First-principles data

Crystal; Symmetry; Theory; Result
La2Rh; No. 58; r2SCAN; "electronic DOS in a window of about ±0.4 eV centered on the Fermi energy 0.968 states/eV per atom; ħω_p (directional average) 2.940 eV; orientation-averaged ρλ product 21.83 10⁻¹⁶ Ω m²"
Nb7Pt; No. 139; PBEsol+SOC; electronic DOS in a window of about ±0.2 eV centered on the Fermi energy 0.807 states/eV per atom